First-principles data

Q: What does r2SCAN+U give for 4H-barium manganite [P6₃/mmc, No. 194] (at a temperature of 300 K)?
A: The frequency below which heat is carried in 100 nm grains (50%) is 90 cm-1 and the frequency below which heat is carried in 100 nm grains (90%) is 318 cm-1.